First-principles data

With PBE, we obtain for TaGe in F4̄3m a DOS within ~0.2 eV of EF of 0.834 states/eV per atom, a mean magnitude of the group velocity on the Fermi surface of 3.771 10⁵ m/s, an elastic stiffness c11 of 104.9 GPa, an elastic stiffness c12 of 92.58 GPa and an elastic stiffness c44 of -12.33 GPa.
Calculations on In₅PAs₂Sb₂ in R3m with PBE (remark: doubtful) yield a DOS within ~0.2 eV of EF of 0.045 states/eV per atom.
Calculations on InGa₄ in P4/nbm with r²SCAN+rVV10 yield a DOS within ~0.2 eV of EF of 0.359 states/eV per atom.
Calculations on WSiO₄ in F4̄3m with LDA yield a DOS within ~0.2 eV of EF of 0.786 states/eV per atom.
With PBE, we obtain for WPb₂ in P6₂22 a DOS within ~0.2 eV of EF of 0.697 states/eV per atom.
With PBE+D3, we obtain for AuZn2Ga2 in Ccc2 (-1% biaxial strain in the (010) plane) (remark: doubtful: the k-mesh, or the interpolation on it, may be too coarse) a DOS within ~0.2 eV of EF of 0.299 states/eV per atom.
With PBE, we obtain for a sheet of TiMoTe4 (on the lattice of WMoTe4) a DOS within ~0.2 eV of EF of 0.881 states/eV per atom.
Calculations on Si₃C₂Ge in Imm2 with PBEsol yield a DOS within ~0.2 eV of EF of 0.133 states/eV per atom.